{"compound": "AuRh2Te4", "space_group": "C2/m", "system": "197Au Mössbauer effect", "method": "r2SCAN meta-GGA", "quadrupole splitting (Au) [mm/s]": -1.57, "field gradient Vzz (Au) [×10²¹ V/m²]": -14.8, "field gradient's asymmetry (Au)": 0.04}
{"compound": "Sc4Ir2ZnGa", "space_group": "R-3m", "system": "193Ir Mössbauer spectrum", "method": "r2SCAN meta-GGA", "quadrupole splitting (Ir) [mm/s]": -0.04, "field gradient Vzz (Ir) [×10²¹ V/m²]": -0.28, "field gradient's asymmetry (Ir)": 0.00}
{"compound": "Sr2Au2Sb", "space_group": "Immm", "system": "197Au Mössbauer effect", "method": "r2SCAN+rVV10", "quadrupole splitting (Au) [mm/s]": 4.09, "field gradient Vzz (Au) [×10²¹ V/m²]": 37.5, "field gradient's asymmetry (Au)": 0.43}
{"compound": "AuRhTeO6", "space_group": "P-31c", "system": "197Au Mössbauer effect", "method": "r2SCAN meta-GGA", "quadrupole splitting (Au) [mm/s]": 0.02, "field gradient Vzz (Au) [×10²¹ V/m²]": 0.23, "field gradient's asymmetry (Au)": 0.00}
{"compound": "Sr2CuAuAl4", "space_group": "Amm2", "system": "197Au Mössbauer effect", "method": "r2SCAN meta-GGA", "quadrupole splitting (Au) [mm/s]": 1.61, "field gradient Vzz (Au) [×10²¹ V/m²]": 13.2, "field gradient's asymmetry (Au)": 1}
{"compound": "Ti2NiIrCu2Ga2", "space_group": "P-4m2", "system": "193Ir Mössbauer effect", "method": "r2SCAN meta-GGA", "quadrupole splitting (Ir) [mm/s]": 0.08, "field gradient Vzz (Ir) [×10²¹ V/m²]": 0.49, "field gradient's asymmetry (Ir)": 0.00}
{"compound": "K3Ir(CN)6", "space_group": "Pbcn", "system": "193Ir Mössbauer spectrum", "method": "r2SCAN meta-GGA", "quadrupole splitting (Ir) [mm/s]": -0.41, "field gradient Vzz (Ir) [×10²¹ V/m²]": -2.67, "field gradient's asymmetry (Ir)": 0.17}
{"compound": "Ni3IrGe2", "space_group": "Pmc2_1", "system": "193Ir Mössbauer effect", "method": "r2SCAN meta-GGA", "quadrupole splitting (Ir) [mm/s]": -0.92, "field gradient Vzz (Ir) [×10²¹ V/m²]": -5.90, "field gradient's asymmetry (Ir)": 0.30}